Calculations on CrP3O9 (Cc, No. 9) with r²SCAN+U yield a 11 component of the elastic stiffness tensor in Voigt notation of 139 GPa, a 12 component of the elastic stiffness tensor in Voigt notation of 43.2 GPa, a 13 component of the elastic stiffness tensor in Voigt notation of 20.7 GPa, a 22 component of the elastic stiffness tensor in Voigt notation of 153 GPa, a 23 component of the elastic stiffness tensor in Voigt notation of 48.6 GPa and a 33 component of the elastic stiffness tensor in Voigt notation of 112 GPa.

With r2SCAN, we obtain for Ce4CS3 (P2/c, No. 13) a calculated energy band gap of 0.00 eV.